compound & space group & system & method & result \\
\hline
GeF4 & I-43m & - & M06-2X & calculated Eg^dir 12.59 eV \\
trigonal ZrMo2O8 & #164 & ε_[1-100] = +2%, uniaxial & GLLB-SC & calculated Eg^dir 5.723 eV \\
orthorhombic K2SiAsP & #46 & ε_[001] = -1.6%, uniaxial & GGA-PBEsol & calculated Eg^dir 1.472 eV \\
Cd3ZnS4 & R-3m & at 8 GPa & B1WC & calculated Eg^dir 1.051 eV; median optical transition energy E_med 5.849 eV \\